With DFT (PBEsol), we obtain for Ge5Si3 (space group P-43m, #215) a mean atomic volume of 21.6 Å^3/atom. Calculations on KHClI (space group Pm, #6) with DFT (PBEsol) yield a mean atomic volume of 35.9 Å^3/atom. Calculations on Sn3TeSe5 (space group R3) with rVV10 (remark: doubtful: it relaxed to a cell whose proportions differ from the given one's by over 8%) yield a mean atomic volume of 28.0 Å^3/atom. With DFT (r2SCAN), we obtain for Ti2Ru (space group I4/mmm, #139) a mean atomic volume of 15.2 Å^3/atom. Calculations on Al5NAsP2Sb (space group Cm, #8) with hybrid DFT (HSE06) yield a mean atomic volume of 19.8 Å^3/atom. With HISS, we obtain for Rb2TeBr4I2 (space group I4/m, #87) a mean atomic volume of 39.5 Å^3/atom. Calculations on Pt3Ti2 (space group C2/m, #12) with hybrid DFT (HSE06) yield a mean atomic volume of 15.3 Å^3/atom. Calculations on GaInW2O8 (space group Imm2, #44) (at 1.5 GPa) with DFT (r2SCAN) yield a mean atomic volume of 11.2 Å^3/atom.